DFT-PBE gives the (10-10) surface of wurtzite MgO (space group P63mc) (8.6 Å film) an electron affinity of 2.55 eV. When MgO (rocksalt, Fm-3m) is measured, the electron affinity is 0.85 eV (300 K).
PBE+D3(BJ) predicts that TiNbW2S4Se4 (space group P-6m2) has an average DOS within approximately ±0.4 eV of the Fermi level of 0.448 states/eV per atom.
DFT (LDA) predicts that a neutral vacant oxygen site (site 4 of 4) in NaInW<sub>2</sub>O<sub>8</sub> (space group P2, no. 3) (24-site supercell) has a maximum host-atom displacement of 0.423 angstrom.
DFT-PBEsol predicts that a neutral W-on-Mo antisite in MoWO6 (space group P4mm) (32-atom cell, from the pure elements) (remark: doubtful) has a formation energy E<sub>f</sub> of -0.79 eV.
DFT-PBE predicts that cubic spinel Ge<sub>3</sub>N<sub>4</sub> has a computed largest energy gap near the Fermi level of 2.169 eV and a computed electronic gap between occupied and empty levels of 2.169 eV.
LAK predicts that the (11-20) surface of Pb2SSe (space group R-3m) (4.2 Å film) (remark: doubtful: it includes the strain energy of another functional's geometry) has a surface energy σ of 0.18 J/m^2.
DFT-PBEsol predicts that SnSiGe4N8 (space group C2/m) has a static relative permittivity of 15.9.
MEAM (force field) predicts that PtCu<sub>4</sub> (space group Immm, no. 71) has a V/N of 12.5 A^3/atom.
DFT (LDA) predicts that a (110)-oriented Hf<sub>2</sub>MnCo surface (space group P4/mmm, no. 123) (slab thickness = 6.6 Å) (remark: doubtful) has an average DOS within approximately ±0.2 eV of the Fermi level of 1.574 states/eV per atom.
DFT-PBEsol predicts that a (110)-oriented Fe<sub>2</sub>CoPd surface (space group P4/mmm, no. 123) (slab thickness = 3.8 Å) has a mean nearest-neighbour (NN) spacing of 2.387 angstrom, a slab thickness between the outermost nuclei of 1.913 angstrom and a minimum nearest-neighbour distance of 2.313 angstrom.
DFT (LDA) predicts that Ni3Al5 (space group C2/m) has an average DOS within approximately ±0.4 eV of the Fermi level of 0.409 states/eV per atom.
DFT-PBEsol predicts that a (111) film of Fe3Ni (about 8 Å thick) has a cell parameter a of 4.952 angstrom, a mean nearest-neighbour (NN) spacing of 2.465 angstrom and a distance between the outermost atomic planes of 6.139 angstrom.
r²SCAN+D3(BJ) predicts that Zn<sub>2</sub>NCl (space group P3m1, no. 156) (remark: doubtful: the gap is so narrow that the bands may be inverted) has an electron effective mass m* of 0.10 m0.
DFT-PBE predicts that the (010) surface of Ta2O5 (space group Cmmm) (19.7 Å film) has an electron affinity of 4.63 eV. When Ta2O5 (phase not stated) is measured, the electron affinity is 3.3 eV.
DFT-PBE predicts that the (11-20) surface of ZnHgSTe (space group R3m) (4.3 Å film) has a mean nearest-neighbour (NN) spacing of 2.421 angstrom, a slab thickness between the outermost nuclei of 2.769 angstrom and a minimum nearest-neighbour distance of 2.287 angstrom.
DFT-PBE gives Na<sub>2</sub>TiWO<sub>6</sub> (space group R3, no. 146) a V/N of 11.7 A^3/atom.
TPSS gives Zn substituting for Pt in Co2PtNi (space group Pmmm) (25% Zn) an average DOS within approximately ±0.4 eV of the Fermi level of 1.079 states/eV per atom, a spin polarisation of the electronic states near the Fermi level of -67.06 %, a total magnetic moment per cell of 17.11 Bohr magnetons and a maximum local spin moment of 1.707 Bohr magnetons.
DFT (LDA) gives a phosphorus-for-selenium substitution in 1T-TiSe<sub>2</sub> (doped with 5.56% phosphorus) an average DOS within approximately ±0.4 eV of the Fermi level of 0.304 states/eV per atom.
PET-OMat-S (machine-learned potential) predicts that Cd<sub>3</sub>WN<sub>4</sub> (space group Pmn2<sub>1</sub>, no. 31) has an enthalpy of formation of -0.02 eV atom⁻¹.
DFT-PBEsol gives neutral antisite aluminum on the antimony sublattice (site 2 of 6) in InAl<sub>2</sub>Sb<sub>3</sub> (space group P3m1, no. 156) (36-atom supercell, referenced to the pure elements) a formation energy E<sub>f</sub> of 1.67 eV.
HSE06@PBE predicts that a sheet of Sb2SSeTe (space group R3m) (2 layers) has a computed direct band gap of 0.896 eV.
PET-MAD-S 1.6 (machine-learned potential) gives Cd<sub>2</sub>Al<sub>4</sub>Se<sub>7</sub>S (space group R3m, no. 160) an arithmetic mean of the Voigt and Reuss shear moduli of 28.77 GPa, a VRH Young's modulus of 76.39 GPa, a highest Γ-point phonon frequency of the simulation cell of 384.1 cm-1, an energy relative to the composition-weighted average of CdAl<sub>2</sub>S<sub>4</sub> and CdAl<sub>2</sub>Se<sub>4</sub> in their I41/amd forms of 5.962 meV/atom, a polycrystalline Poisson's ratio ν (Hill average) of 0.328 and a longitudinal acoustic velocity (polycrystalline average) of 4.807 km/s.
optB88-vdW predicts that an atomically thin sheet of TaSe<sub>2</sub> (space group P6<sub>3</sub>/mmc, no. 194) (1 layer thick) has a cleavage energy E<sub>cl</sub> of 0.41 J/m^2.
rev-vdW-DF2 gives MoReS<sub>2</sub>Te<sub>2</sub> (space group Imm2, no. 44) (remark: doubtful: it includes the strain energy of another functional's geometry) an enthalpy of formation of -0.55 eV atom⁻¹.